[r2SCAN meta-GGA] Ba2SrS3 [P-3m1]: average electron effective mass = 0.44 m_0
[HSE06 hybrid DFT] K2LaNb5O15 [P4/mbm]: average electron effective mass = 0.78 m_0
[r²SCAN+rVV10] C10H8N2S2 [P21/c], pressure: 3 GPa: average electron effective mass = 1.10 m_0
[r²SCAN+D3(BJ)] selenium (Se) [C2221], -1% strain applied along the [010] axis (remark: doubtful: it relaxed to a cell whose proportions differ from the given one's by over 8%): average electron effective mass = 0.63 m_0
[GFN1-xTB (tight binding)] WMo3Se8 [P-6m2], -2% (0001) biaxial strain (remark: doubtful: it relaxed to a cell whose proportions differ from the given one's by over 8%): average electron effective mass = 0.89 m_0
[DFT (PBEsol)] Sr4Zr3O10 [I4/mmm], uniaxially strained by +3% along [100], zero transverse strain: average electron effective mass = 0.52 m_0
[r²SCAN+D3(BJ)] PbZn5Te6 [P3m1]: average electron effective mass = 0.68 m_0
[DFT (PBEsol)] Mg2ZnO3 [I4/mmm], +1% biaxial strain in the (100) plane, other dimensions held: average electron effective mass = 0.28 m_0
[rVV10] indium monoselenide (InSe) [C2/m] (remark: doubtful: it relaxed to a cell whose proportions differ from the given one's by over 8%): average electron effective mass = 0.21 m_0; vs experimental value: InSe (phase not stated): electron mass = 0.143 m_e
[DFT (PBEsol)] NaLiSc2S4 [P3m1], under biaxial strain of -4.5% in the (0001) plane, other dimensions fixed: average electron effective mass = 0.62 m_0
[WC] Li3MoO3Br3 [R3]: average electron effective mass = 1.88 m_0
[DFT (PBEsol)] MgLaLuO4 [Aem2], pressure: 6 GPa: average electron effective mass = 1.15 m_0
[r²SCAN+rVV10] AlBNP [C2/m], pressure: 10 GPa: average electron effective mass = 0.48 m_0
[r²SCAN+D3(BJ)] C16H4Cl4N4 [P-1], -0.5% (001) biaxial strain (remark: doubtful): average electron effective mass = 5.34 m_0
[DFT (PBEsol)] monoclinic hafnia [P21/c], sheared by +4.5% between the [010] and [001] axes: average electron effective mass = 1.30 m_0
[HSE06+D3(BJ)] C4H5N2O3P [P21/c]: average electron effective mass = 2.70 m_0
[DFT (PBEsol)] AsGaCl6 [R-3]: average electron effective mass = 1.10 m_0
[HISS] C10H18Br2N4S2Sn [P-1], uniaxially strained by +2.4% along [010], zero transverse strain (remark: doubtful: the cells may differ in a second way, such as a distortion that only some of them made, so their differences needn't come from the stated change): average electron effective mass = 2.14 m_0
[DFT (PBEsol)] rock-salt strontium sulphide: average electron effective mass = 0.40 m_0
[r2SCAN meta-GGA] NaMg2AlSeS3 [Cm], under biaxial strain of +2% in the (010) plane, other dimensions fixed: average electron effective mass = 0.28 m_0
[DFT (PBEsol)] PbAl2ZrO6 [R32]: average electron effective mass = 1.31 m_0
[DFT (PBEsol)] H4Hg2N2BrCl [Pmm2], +1.2% (001) biaxial strain: average electron effective mass = 0.55 m_0
[HSE06 hybrid DFT] La2TaNbO8 [C2], +0.8% (100) biaxial strain (remark: doubtful): average electron effective mass = 1.14 m_0
[HLE16] Na2LiWO3Br3 [R3]: average electron effective mass = 3.40 m_0
[SCAN+rVV10] C4H4Cl2HgN2O [P21/c], pressure: 1.5 GPa: average electron effective mass = 1.78 m_0
[rVV10] CH3F [P21/c], pressure: 2 GPa (remark: doubtful: the cells may differ in a second way, such as a distortion that only some of them made, so their differences needn't come from the stated change): average electron effective mass = 1.04 m_0
[HISS+SOC] PbTaNO2 [P4mm], lattice fixed to that of CaTaNO2: average electron effective mass = 0.39 m_0
[DFT-LDA] C18H10Cl2O2S2 [P-1] (remark: doubtful): average electron effective mass = 5.55 m_0
[HSE06 hybrid DFT] Cu2HgSiSeS2Te [Cm], +2% strain applied along the [001] axis: average electron effective mass = 0.16 m_0
[TASK] SrSbS4 [P-1]: average electron effective mass = 0.44 m_0
[r2SCAN meta-GGA] Ag4Ge2S4TeSe [Cm], -1% (001) biaxial strain: average electron effective mass = 0.14 m_0
[GLLB-SC] Tl2CdPbS4 [I-42m]: average electron effective mass = 0.54 m_0